First-principles data

| crystal | symmetry | system | lab value | theory | remark | result |
|---|---|---|---|---|---|---|
| ordered GeZr0.5Hf0.5O3 | Pmm2 | - | - | DFT (PBEsol) | - | heat of formation -2.31 eV/atom |
| TiNi5 | F-43m | - | - | DFT-LDA | - | mean density of states in a window of roughly ±0.2 eV centred on EF 1.043 states/eV per atom; G_VRH 113.2 GPa; polycrystalline Young's modulus (Hill) 292.9 GPa; elastic tensor component C11 368.4 GPa; elastic tensor component C12 171.5 GPa; elastic tensor component C44 124.2 GPa |
| demicheleite-(Br) (BiSBr) | - | - | - | r²SCAN+D3(BJ) | doubtful | directionally averaged hole effective mass (harmonic mean) 0.926 m_e |
| CsPbCl2I | Pmmm | - | - | PET-MAD-S 1.6 (machine-learned potential) | - | bulk modulus B0 17 GPa |
| ordered Cs0.5Rb0.5Cl | P4/mmm | +2% equibiaxial strain in (001) | - | DFT (PBE) | - | lowest zone-center optical phonon frequency (negative if imaginary) 26.96 cm-1; average ε∞ 2.622 |
| In3Al2GaSe4Te2 | - | sheet, +1.5% uniaxial strain along a shortest lattice vector | - | PBE0@PBE | - | calculated electronic band gap 3.02 eV |
| PtSi2C2Sn | P3m1 | - | - | PET-MAD-S 1.6 (machine-learned potential) | - | heat of formation -0.08 eV/atom |
| MgPb2S2Se | Immm | -3.6% (001) biaxial strain, out-of-plane dimension fixed | - | DFT (PBE) | - | mean nearest-neighbor separation 2.744 Å; shortest Mg–neighbor distance in the first coordination shell 2.626 Å; longest center-to-vertex distance in the Mg coordination polyhedron 2.838 Å |
| ordered ZnSe0.5Te0.5 | P3m1 | at 8 GPa | - | PW91 | without LO-TO splitting | ω_max(Γ) 262 cm-1 |
| Ge2SiC | P3m1 | at 16 GPa | - | DFT-LDA | - | average volume per atom 15.1 Å^3/atom |
| RuNi | Cmmm | - | - | DFT (PBE) | - | mean density of states in a window of roughly ±0.2 eV centred on EF 1.887 states/eV per atom; mean carrier speed at the Fermi energy 2.664 10⁵ m/s |
| hcp Nb | P6_3/mmc | - | - | revTPSS | - | mean density of states in a window of roughly ±0.2 eV centred on EF 1.389 states/eV per atom |
| α-BeI2 | Ibam | uniaxial [001] strain of +1.6%, laterally clamped | - | PBE+D3(BJ) | doubtful: a control may not isolate what it is meant to, or may not be quite as described | mean nearest-neighbor separation 2.422 Å; shortest I–neighbor distance in the first coordination shell 2.422 Å; longest center-to-vertex distance in the I coordination polyhedron 2.422 Å |
| InLi7O4 | C2/m | - | - | SevenNet-0 (machine-learned potential) | - | bulk modulus B0 41 GPa |
| InAl2PAs2 | Imm2 | - | - | HSE06@PBE | - | calculated electronic band gap 2.02 eV |
| Li3VO3 | Fmm2 | - | - | r2SCAN meta-GGA | - | net magnetization 0.07 Bohr magnetons per atom |
| KLaTi2O6 | Amm2 | using the KLaHf2O6 cell parameters | - | DFT (PBE) | - | conduction-band effective mass 1.94 m_e |
| Pt | Fm-3m | - | shear modulus 64 GPa (approximate, depends on sample preparation), Young's modulus 173 GPa (fcc), C11 346.7 GPa (single crystal, 300 K), C12 251 GPa (fcc) | r2SCAN meta-GGA | - | mean density of states in a window of roughly ±0.2 eV centred on EF 1.770 states/eV per atom; mean carrier speed at the Fermi energy 4.296 10⁵ m/s; G_VRH 54.53 GPa; polycrystalline Young's modulus (Hill) 153.4 GPa; elastic tensor component C11 335.4 GPa; elastic tensor component C12 243.6 GPa |
| SrAl4 | I4/mmm | +1.6% biaxial strain in the (100) plane | - | DFT (PBEsol) | - | lowest zone-center optical phonon frequency (negative if imaginary) 68.18 cm-1 |
| Cd2InN | Cmcm | - | - | MACE-MPA-0 (machine-learned potential) | - | average volume per atom 20.1 Å^3/atom |
| Pt2PdNiSi4 | Pm | - | - | DFT (PBE) | - | mean density of states in a window of roughly ±0.2 eV centred on EF 0.258 states/eV per atom |
| ordered GeSe0.5Te0.5 | - | free-standing 2D crystal, in-plane uniaxial ε = -1%, ⊥ shortest lattice translation | - | r²SCAN+rVV10 | doubtful: two programs disagree under rev-vdW-DF2 | longest center-to-vertex distance in the Te coordination polyhedron 3.456 Å |
| PbSb2Te4 | I-4m2 | - | - | DFT (PBEsol) | without LO-TO splitting | ω_max(Γ) 111 cm-1 |
| Ge4N4OS | Cm | -3% equibiaxial strain in (001) | - | DFT-LDA | - | average volume per atom 13.5 Å^3/atom |
| MgZnSiO4 | Imma | - | - | MACE-MPA-0 (machine-learned potential) | - | heat of formation -2.40 eV/atom |
| WMo | Cmmm | - | - | r2SCAN meta-GGA | - | polycrystalline P-wave velocity 5.765 km/s; aggregate shear-wave velocity VS 3.119 km/s; elastic-constant Debye temperature TD 412.8 K |
| HfTa2W2C5 | Imm2 | - | - | PET-OMat-S (machine-learned potential) | - | heat of formation -0.37 eV/atom |
| ordered Zr0.5Ti0.5N | P4/mmm | -1.6% equibiaxial strain in (001) | - | DFT (PBE) | - | calculated electronic band gap 0.00 eV |
| SnGeSi6O16 | C2 | -1% biaxial strain in the (010) plane | - | DFT (PBE) | - | conduction-band effective mass 0.76 m_e |
| In2SiGeO7 | Cm | +0.8% axial strain in the [001] direction | - | DFT (PBEsol) | - | a 6.585 Å; unit cell dimension b 8.742 Å; c lattice constant 4.887 Å; density ρ 5.339 g/cm³; mean nearest-neighbor separation 1.765 Å; shortest O–neighbor distance in the first coordination shell 1.613 Å |
| Nb2CN | R-3m | -0.75% biaxial strain in the (10-10) plane | - | DFT (PBEsol) | - | strain along the (10-10) plane normal 0.547 % |
| ordered W0.5Mo0.5SSe | - | free-standing 2D crystal, uniaxial Δa/a0 = +3.2% at fixed transverse dimensions, with a the shortest lattice vector | - | r2SCAN meta-GGA | without LO-TO splitting | ω_max(Γ) 402 cm-1 |